Ba2ZrS4 (space group I4/mmm) was studied in DFT-LDA, where its calculated direct band gap equals 0.574 eV.